Relaxed structures from a DFT study of S on Te's site at the Cd core of the 30° Shockley partial in CdTe (F-43m)

They can include metastable forms and reference structures, such as a clean host or a free molecule. Learned potentials proposed many of the starting structures, and made any amorphous part.

The defect in the dipole's cell (Cd288STe287, charge +2), relaxed in r2SCAN:
576
Lattice="24.8616 -22.7179 1.0841 23.4425 22.7179 -1.3517 0 0 18.5481" pbc="T T T"
Cd 33.167 11.827 -0.653
Cd 17.091 11.78 -0.558
Te 17.125 14.639 -0.551
Cd 22.485 7.999 -0.455
Cd 30.554 8.003 -0.502
Te 22.474 10.843 -0.489
Te 30.516 10.838 -0.534
Cd 25.152 11.792 -0.486
Te 25.173 14.634 -0.454
Cd 19.82 15.567 -0.468
Cd 27.849 15.592 -0.493
Te 27.884 7.073 -0.447
Te 19.889 18.418 -0.379
Te 27.901 18.432 -0.399
Cd 22.585 19.38 -0.353
Cd 27.999 4.245 -0.333
Cd 25.498 0.47 -0.167
Cd 33.468 0.523 -0.151
Cd 31.087 -3.338 0.088
Te 36.601 -4.163 0.211
Te 17.764 -8.043 0.345
Cd 36.59 -7.051 0.32
Cd 14.979 -3.345 0.327
Cd 12.399 -7.163 0.618
Cd 39.323 -3.371 0.611
Te 12.363 -4.352 0.731
Te 9.719 -8.071 0.756
Cd 7.133 -3.321 0.886
Te 39.585 -0.494 0.927
Te 47.625 -0.493 0.889
Cd 44.968 0.47 0.938
Te 7.276 -0.477 1.063
Cd 4.623 0.506 1.106
Te 4.888 3.334 1.333
Cd 7.592 4.274 1.364
Cd 39.908 4.368 1.352
Te 7.659 7.119 1.444
Te 39.916 7.17 1.416
Cd 10.366 8.015 1.546
Cd 37.222 0.772 1.558
Te 13.129 3.203 1.634
Cd 34.523 8.106 1.643
Cd 13.066 11.822 1.63
Te 37.192 3.522 1.697
Te 15.764 7.072 1.721
Te 34.526 10.916 1.657
Cd 15.778 4.224 1.781
Te 31.909 7.042 1.817
Cd 18.452 8.001 1.811
Te 18.446 10.852 1.767
Te 26.496 10.854 1.833
Cd 21.131 11.788 1.827
Cd 29.168 11.806 1.778
Te 29.174 14.641 1.82
Te 21.247 3.296 1.917
Te 23.848 7.071 1.87
Cd 26.521 8.018 1.865
Te 21.161 14.635 1.851
Cd 23.845 15.586 1.868
Cd 26.596 19.403 1.932
Te 29.365 3.295 2
Cd 23.925 4.234 1.954
Te 23.913 18.431 1.959
Te 18.759 -0.49 2.1
Cd 13.637 0.384 2.121
Cd 21.432 0.465 2.105
Cd 32.038 4.212 2.069
Te 26.841 -0.49 2.166
Te 34.831 -0.427 2.218
Cd 29.491 0.467 2.157
Te 24.371 -4.254 2.363
Te 32.487 -4.24 2.425
Cd 18.992 -3.313 2.406
Cd 27.045 -3.323 2.356
Te 21.72 -19.417 2.525
Cd 24.405 -18.444 2.453
Te 24.474 -15.607 2.534
Cd 27.159 -14.654 2.508
Te 27.178 -11.811 2.521
Cd 29.862 -10.872 2.539
Te 21.778 -8.03 2.533
Te 29.85 -8.022 2.484
Cd 24.453 -7.091 2.473
Cd 32.535 -7.103 2.542
Cd 35.163 -3.306 2.494
Cd 19.163 -14.624 2.63
Te 35.245 -11.843 2.613
Cd 21.817 -10.862 2.567
Te 37.942 -8.024 2.646
Te 16.355 -4.299 2.608
Te 19.138 -11.803 2.672
Cd 16.415 -7.123 2.671
Cd 40.644 -7.139 2.849
Cd 13.77 -10.897 2.854
Te 13.756 -8.081 2.916
Te 40.699 -4.273 2.927
Cd 43.417 -3.36 3.025
Cd 8.4 -7.112 3.085
Cd 11.091 -3.299 3.068
Te 8.429 -4.283 3.191
Te 43.601 -0.511 3.239
Te 11.16 -0.482 3.264
Cd 40.982 0.513 3.253
Te 3.344 -0.472 3.449
Cd 8.557 0.567 3.377
Cd 0.675 0.477 3.483
Te 41.176 3.316 3.636
Te 8.953 3.364 3.687
Cd 38.547 8.057 3.748
Cd 11.707 4.238 3.861
Te 11.701 7.085 3.889
Te 35.858 7.133 3.944
Cd 35.633 4.33 3.996
Cd 14.399 8 4.033
Te 14.406 10.863 3.964
Cd 33.172 11.841 3.983
Te 17.217 3.308 4.116
Te 19.817 7.087 4.144
Cd 30.543 8.039 4.106
Te 22.48 10.858 4.15
Te 30.513 10.865 4.093
Cd 17.096 11.785 4.083
Te 17.127 14.642 4.086
Cd 27.854 15.602 4.147
S 33.282 3.331 4.197
Cd 19.895 4.251 4.229
Te 27.88 7.074 4.18
Cd 22.5 8.017 4.186
Cd 25.158 11.805 4.153
Te 25.177 14.645 4.185
Cd 19.822 15.568 4.171
Te 27.911 18.443 4.243
Te 25.284 3.291 4.288
Cd 27.942 4.239 4.275
Te 19.888 18.418 4.258
Cd 22.583 19.378 4.283
Te 22.793 -0.481 4.447
Cd 33.438 0.765 4.45
Te 14.936 -0.507 4.542
Te 30.893 -0.438 4.484
Cd 17.553 0.507 4.468
Cd 25.463 0.461 4.461
Cd 28.419 -18.441 4.746
Te 20.339 -4.26 4.731
Te 28.438 -4.228 4.683
Cd 23.003 -3.311 4.669
Cd 31.118 -3.285 4.726
Te 25.728 -19.403 4.765
Cd 20.422 -18.435 4.849
Te 28.498 -15.6 4.823
Cd 25.835 -10.862 4.837
Te 25.815 -8.02 4.793
Cd 20.419 -7.095 4.848
Cd 28.493 -7.076 4.794
Te 36.615 -4.178 4.829
Te 20.468 -15.607 4.938
Cd 31.192 -14.663 4.857
Cd 23.149 -14.647 4.856
Te 23.156 -11.811 4.881
Te 31.216 -11.812 4.858
Cd 33.911 -10.896 4.934
Te 33.914 -8.028 4.866
Cd 36.593 -7.064 4.948
Cd 15.029 -3.307 4.926
Cd 17.78 -10.884 4.998
Te 17.755 -8.056 4.989
Te 15.106 -11.838 5.161
Cd 12.414 -7.143 5.243
Cd 39.331 -3.371 5.248
Te 12.412 -4.324 5.332
Te 9.732 -8.055 5.391
Cd 7.142 -3.299 5.522
Te 47.61 -0.495 5.514
Te 39.598 -0.498 5.574
Cd 44.956 0.472 5.566
Te 7.366 -0.461 5.745
Cd 12.473 0.389 5.677
Cd 4.692 0.493 5.786
Cd 39.892 4.362 5.947
Te 4.902 3.33 5.978
Cd 7.607 4.268 6.017
Te 7.667 7.112 6.099
Te 39.916 7.164 6.051
Cd 37.219 0.743 6.201
Te 13.021 3.197 6.169
Te 37.18 3.502 6.241
Cd 10.379 7.992 6.234
Cd 32.029 4.205 6.313
Cd 34.528 8.108 6.263
Te 34.528 10.918 6.289
Cd 13.062 11.825 6.27
Cd 15.734 4.122 6.389
Te 15.733 7.001 6.357
Te 31.913 7.039 6.389
Te 18.433 10.827 6.407
Cd 29.173 11.811 6.419
Te 23.855 7.077 6.509
Cd 18.412 7.97 6.452
Cd 26.528 8.023 6.493
Te 26.501 10.859 6.47
Cd 21.118 11.773 6.467
Te 21.154 14.623 6.49
Te 29.181 14.646 6.458
Cd 23.836 15.578 6.508
Te 21.259 3.3 6.564
Te 29.358 3.296 6.566
Cd 23.933 4.241 6.603
Te 23.902 18.423 6.596
Cd 26.584 19.391 6.569
Te 18.831 -0.497 6.803
Te 26.834 -0.486 6.79
Te 34.804 -0.45 6.75
Cd 21.488 0.473 6.782
Cd 29.486 0.471 6.785
Te 24.37 -4.253 6.989
Cd 27.043 -3.319 6.988
Cd 24.4 -18.443 7.086
Cd 27.155 -14.651 7.138
Te 29.849 -8.023 7.116
Cd 24.451 -7.091 7.106
Te 32.484 -4.243 7.059
Cd 18.991 -3.333 7.052
Cd 35.162 -3.32 7.094
Te 21.715 -19.416 7.159
Te 24.471 -15.607 7.167
Te 27.176 -11.81 7.155
Cd 21.817 -10.86 7.201
Cd 29.86 -10.872 7.168
Te 21.776 -8.028 7.166
Cd 32.534 -7.105 7.168
Cd 19.163 -14.628 7.264
Te 35.247 -11.859 7.264
Te 19.14 -11.807 7.306
Te 37.942 -8.023 7.282
Cd 16.412 -7.1 7.307
Te 16.342 -4.279 7.255
Cd 13.769 -10.885 7.486
Cd 40.645 -7.139 7.487
Te 13.752 -8.067 7.551
Te 40.703 -4.275 7.566
Cd 8.407 -7.104 7.72
Cd 43.419 -3.356 7.663
Cd 11.127 -3.347 7.67
Te 8.444 -4.273 7.824
Te 43.612 -0.508 7.881
Cd 40.995 0.518 7.897
Te 11.396 -0.565 8.049
Te 3.301 -0.482 8.062
Cd 0.642 0.484 8.106
Cd 8.705 0.496 8.099
Te 8.973 3.312 8.339
Te 41.154 3.326 8.252
Cd 38.581 8.1 8.384
Cd 11.739 4.089 8.533
Te 11.719 6.98 8.546
Cd 35.845 4.401 8.612
Te 35.896 7.199 8.576
Te 14.402 10.848 8.596
Cd 33.167 11.826 8.618
Cd 14.387 7.984 8.659
Cd 30.558 7.995 8.717
Te 30.517 10.831 8.718
Cd 17.091 11.78 8.718
Te 17.125 14.638 8.724
Te 17.156 3.274 8.757
Te 33.265 3.315 8.76
Te 19.802 7.056 8.775
Te 27.885 7.074 8.809
Cd 22.484 7.999 8.821
Te 22.473 10.843 8.787
Cd 25.152 11.793 8.791
Te 25.172 14.634 8.822
Cd 19.819 15.567 8.808
Cd 27.849 15.592 8.785
Te 25.321 3.298 8.917
Cd 19.851 4.21 8.86
Cd 27.99 4.246 8.883
Te 19.89 18.418 8.896
Te 27.901 18.432 8.877
Cd 22.585 19.381 8.923
Te 14.677 -0.601 9.02
Cd 17.364 0.454 9.037
Te 22.838 -0.483 9.105
Te 30.853 -0.502 9.117
Cd 25.499 0.47 9.109
Cd 33.475 0.516 9.105
Te 28.409 -4.26 9.319
Cd 23.019 -3.315 9.305
Te 25.721 -19.401 9.399
Cd 28.411 -18.437 9.375
Te 25.802 -8.033 9.428
Cd 28.482 -7.105 9.431
Te 20.354 -4.258 9.373
Cd 31.087 -3.338 9.366
Cd 20.405 -18.438 9.48
Te 28.488 -15.597 9.455
Cd 23.148 -14.653 9.492
Cd 31.175 -14.648 9.487
Te 23.15 -11.817 9.516
Te 31.211 -11.801 9.492
Cd 25.831 -10.873 9.475
Te 33.911 -8.015 9.498
Cd 20.43 -7.09 9.488
Te 36.61 -4.171 9.451
Te 20.466 -15.608 9.574
Cd 17.799 -10.867 9.632
Cd 33.904 -10.876 9.562
Te 17.763 -8.043 9.617
Cd 36.593 -7.057 9.581
Cd 14.978 -3.344 9.6
Te 15.122 -11.803 9.794
Cd 12.399 -7.164 9.889
Cd 39.326 -3.372 9.882
Te 9.719 -8.072 10.027
Te 12.363 -4.352 10.003
Cd 7.133 -3.321 10.161
Te 39.597 -0.498 10.205
Te 47.626 -0.493 10.163
Cd 44.969 0.471 10.211
Te 7.275 -0.477 10.338
Cd 4.622 0.506 10.381
Te 4.886 3.334 10.607
Cd 7.59 4.274 10.638
Cd 39.945 4.37 10.606
Te 7.657 7.118 10.718
Te 39.927 7.173 10.688
Cd 37.226 0.756 10.842
Cd 10.365 8.014 10.82
Te 13.13 3.204 10.909
Te 37.24 3.512 10.919
Cd 34.537 8.109 10.907
Te 34.529 10.921 10.929
Cd 13.065 11.821 10.902
Te 15.764 7.074 10.997
Te 18.446 10.852 11.044
Cd 29.179 11.792 11.043
Cd 15.78 4.225 11.058
Cd 31.935 4.272 11.105
Te 23.855 7.069 11.142
Te 31.9 7.094 11.056
Cd 18.453 8.001 11.088
Cd 26.529 8.013 11.13
Te 26.502 10.85 11.104
Cd 21.132 11.787 11.104
Te 21.161 14.634 11.127
Te 29.178 14.63 11.091
Cd 23.845 15.585 11.145
Te 21.256 3.298 11.189
Te 29.303 3.284 11.229
Cd 23.939 4.231 11.223
Te 23.913 18.43 11.234
Cd 26.595 19.402 11.209
Te 18.761 -0.487 11.373
Te 26.842 -0.493 11.44
Te 34.848 -0.493 11.444
Cd 13.637 0.385 11.395
Cd 21.434 0.467 11.379
Cd 29.499 0.458 11.425
Te 24.366 -4.256 11.635
Cd 27.04 -3.327 11.628
Cd 24.398 -18.446 11.724
Cd 24.452 -7.092 11.745
Te 32.486 -4.258 11.697
Cd 35.176 -3.359 11.745
Cd 18.994 -3.31 11.679
Te 21.71 -19.415 11.789
Te 24.471 -15.609 11.806
Cd 27.157 -14.658 11.78
Te 27.175 -11.816 11.793
Cd 21.821 -10.861 11.839
Cd 29.86 -10.88 11.811
Te 21.778 -8.029 11.806
Te 29.846 -8.032 11.756
Cd 32.533 -7.118 11.812
Cd 19.171 -14.62 11.902
Te 19.143 -11.799 11.944
Te 35.243 -11.844 11.885
Te 37.939 -8.025 11.915
Cd 16.417 -7.118 11.943
Te 16.356 -4.294 11.881
Cd 13.772 -10.89 12.127
Cd 40.641 -7.141 12.123
Te 13.758 -8.074 12.188
Te 40.698 -4.276 12.2
Cd 43.416 -3.36 12.299
Cd 11.091 -3.299 12.341
Cd 8.401 -7.114 12.358
Te 8.429 -4.285 12.465
Te 11.161 -0.482 12.537
Te 43.608 -0.512 12.515
Cd 40.992 0.515 12.53
Te 3.344 -0.474 12.725
Cd 8.558 0.566 12.651
Cd 0.675 0.477 12.758
Te 41.183 3.319 12.91
Te 8.953 3.364 12.961
Cd 38.589 8.101 13.022
Cd 11.706 4.239 13.135
Te 11.701 7.086 13.163
Te 35.901 7.204 13.219
Te 14.403 10.867 13.239
Cd 35.843 4.408 13.255
Cd 14.397 8.003 13.307
Cd 33.175 11.842 13.257
Te 17.225 3.311 13.391
Te 19.823 7.087 13.419
Cd 30.542 8.032 13.382
Te 22.485 10.855 13.424
Te 30.518 10.861 13.366
Cd 17.094 11.785 13.358
Cd 25.165 11.799 13.427
Te 17.124 14.643 13.362
Cd 19.819 15.567 13.446
Cd 27.86 15.592 13.419
Te 33.265 3.326 13.468
Cd 27.953 4.242 13.546
Cd 19.906 4.251 13.504
Te 27.881 7.073 13.453
Cd 22.508 8.013 13.46
Te 25.18 14.64 13.458
Te 19.885 18.418 13.534
Te 27.913 18.436 13.516
Te 25.291 3.291 13.563
Cd 22.581 19.377 13.557
Te 22.795 -0.478 13.721
Cd 17.555 0.509 13.742
Cd 25.466 0.46 13.735
Te 14.937 -0.504 13.816
Te 30.855 -0.508 13.76
Cd 33.467 0.522 13.755
Cd 23.005 -3.307 13.943
Te 25.722 -19.403 14.037
Cd 28.414 -18.443 14.02
Te 20.34 -4.253 14.005
Te 28.41 -4.261 13.957
Cd 31.091 -3.344 14.001
Cd 20.428 -18.436 14.123
Te 28.495 -15.602 14.096
Cd 23.15 -14.651 14.13
Cd 31.189 -14.666 14.131
Te 31.214 -11.816 14.132
Cd 25.832 -10.874 14.111
Te 25.803 -8.034 14.066
Te 33.912 -8.035 14.14
Cd 20.427 -7.087 14.122
Cd 28.481 -7.104 14.068
Te 36.615 -4.191 14.103
Te 20.47 -15.607 14.212
Te 23.152 -11.816 14.155
Cd 33.909 -10.901 14.208
Cd 36.593 -7.075 14.222
Cd 15.031 -3.305 14.2
Cd 17.8 -10.864 14.272
Te 17.762 -8.04 14.263
Te 15.124 -11.803 14.436
Cd 12.415 -7.14 14.516
Cd 39.329 -3.375 14.52
Te 12.414 -4.322 14.606
Te 9.734 -8.054 14.664
Cd 7.142 -3.3 14.796
Te 39.599 -0.499 14.843
Te 47.611 -0.496 14.789
Cd 44.958 0.473 14.843
Te 7.367 -0.462 15.019
Cd 12.473 0.389 14.95
Cd 4.692 0.493 15.06
Cd 39.948 4.368 15.248
Te 4.9 3.33 15.251
Cd 7.606 4.268 15.29
Te 39.929 7.171 15.328
Te 13.022 3.197 15.442
Te 7.666 7.112 15.374
Cd 37.229 0.755 15.486
Cd 10.378 7.992 15.508
Cd 34.536 8.111 15.549
Cd 13.059 11.83 15.547
Te 37.242 3.51 15.562
Te 15.734 7.003 15.63
Te 34.53 10.924 15.566
Cd 15.736 4.124 15.66
Te 31.898 7.097 15.704
Cd 18.414 7.97 15.724
Te 18.434 10.827 15.68
Te 26.506 10.854 15.746
Cd 21.119 11.772 15.739
Cd 29.182 11.8 15.699
Te 29.184 14.638 15.733
Te 21.271 3.302 15.842
Cd 31.935 4.277 15.816
Te 23.863 7.074 15.786
Cd 26.536 8.018 15.776
Te 21.154 14.622 15.762
Cd 23.837 15.576 15.779
Cd 26.585 19.389 15.84
Te 29.303 3.283 15.877
Cd 23.952 4.238 15.886
Te 23.903 18.421 15.869
Te 18.833 -0.494 16.077
Te 26.831 -0.492 16.065
Te 34.849 -0.492 16.091
Cd 21.49 0.475 16.056
Cd 29.49 0.456 16.063
Te 24.364 -4.256 16.265
Te 32.485 -4.256 16.335
Cd 18.993 -3.33 16.328
Cd 27.038 -3.324 16.263
Te 21.713 -19.416 16.439
Cd 24.399 -18.445 16.362
Te 24.471 -15.609 16.443
Cd 27.154 -14.655 16.413
Te 27.174 -11.813 16.431
Cd 29.859 -10.879 16.444
Te 21.776 -8.027 16.441
Te 29.846 -8.031 16.392
Cd 24.451 -7.093 16.381
Cd 32.532 -7.115 16.444
Cd 35.175 -3.358 16.386
Cd 19.174 -14.623 16.541
Te 35.246 -11.858 16.54
Cd 21.822 -10.859 16.477
Te 16.343 -4.275 16.53
Te 19.145 -11.802 16.581
Te 37.937 -8.018 16.566
Cd 16.414 -7.096 16.583
Cd 13.77 -10.876 16.763
Te 13.754 -8.059 16.827
Cd 40.641 -7.138 16.762
Te 40.698 -4.273 16.842
Cd 43.415 -3.356 16.938
Cd 11.128 -3.347 16.944
Cd 8.408 -7.106 16.994
Te 8.445 -4.274 17.098
Te 43.61 -0.508 17.156
Cd 40.993 0.518 17.168
Te 11.397 -0.565 17.323
Te 3.301 -0.484 17.336
Cd 0.643 0.483 17.382
Cd 8.706 0.495 17.372
Te 8.973 3.312 17.612
Te 41.166 3.321 17.564
Cd 38.58 8.1 17.655
Cd 11.739 4.09 17.805
Te 11.719 6.981 17.82
Cd 35.85 4.401 17.9
Te 35.895 7.2 17.859
Cd 14.387 7.985 17.931
Te 14.402 10.849 17.87
Te 17.156 3.274 18.029
Te 19.802 7.056 18.047
Cd 19.851 4.21 18.13
Te 25.327 3.299 18.214
Te 33.27 3.33 18.176
Te 14.677 -0.601 18.295
Cd 17.364 0.454 18.31
Te 22.837 -0.483 18.38
Te 30.851 -0.503 18.398
Cd 28.412 -18.437 18.649
Te 20.354 -4.258 18.649
Te 28.408 -4.26 18.593
Cd 23.02 -3.315 18.582
Te 25.722 -19.401 18.674
Te 28.489 -15.596 18.731
Te 25.802 -8.032 18.704
Cd 28.482 -7.104 18.705
Cd 20.415 -18.438 18.769
Cd 23.15 -14.652 18.769
Cd 31.176 -14.647 18.763
Te 23.151 -11.816 18.793
Te 31.211 -11.8 18.769
Cd 25.831 -10.873 18.75
Cd 33.904 -10.875 18.839
Te 33.91 -8.013 18.778
Cd 20.43 -7.09 18.764
Te 20.468 -15.608 18.853
Cd 17.799 -10.867 18.906
Te 15.122 -11.803 19.068
